Calculated properties

HSE06 gives interstitial Au in h-BN (space group P63/mmc) (remark: a lower state may be missing; this method missed its lab check) a highest stable charge state of 1 e and a lowest stable charge state of -1 e.
DD-RSH-CAM gives a H interstitial in 4H-silicon carbide (remark: a lower state may be missing; this method missed its lab check) a highest stable charge state of 1 e and a lowest stable charge state of -1 e.
HSE06 predicts that interstitial Na in monoclinic ZrO2 (space group P21/c) (remark: a lower state may be missing; a further charge may be stable; this method missed its lab check) has a highest stable charge state of 1 e and a lowest stable charge state of 0.00 e.